First-principles data

1. Na2SnBrI3 (I4mm), at 1.5 GPa: HSE06 hybrid DFT volumetric strain -9.442 %
2. Ru4NiGe5 (C2/m): DFT-LDA electronic DOS in a window of about ±0.2 eV centered on the Fermi energy 0.638 states/eV per atom
3. HgAsP (R3m, #160): DFT (PBEsol) average volume per atom 24 Å3/atom
4. TiSHCl (R3m): rVV10 average volume per atom 15 Å3/atom
5. Co2Pd2Cu3 (Imm2), +2% uniaxial strain along [100]: DFT (PBEsol) electronic DOS in a window of about ±0.2 eV centered on the Fermi energy 1.056 states/eV per atom, electron spin polarization in an energy window around EF -69.42 %, highest spin moment of any atom 1.839 μB, strain-induced change in total energy 2.886 meV/atom, σ (uniaxial, tension positive) 3.570 GPa
6. SnS2O8 (C2/m, #12), under an applied pressure of 2 GPa: r2SCAN+rVV10 theoretical band gap 3.6 eV
7. MgCdZn4Se6 (P3m1, #156): r2SCAN meta-GGA average volume per atom 24 Å3/atom
8. FeCu7 (I4/mmm, #139), fixed FePd7 cell: DFT (PBEsol) mean nearest-neighbour (NN) spacing 2.716 Å, mean bond length between the Cu site and its 12 nearest neighbours 2.724 Å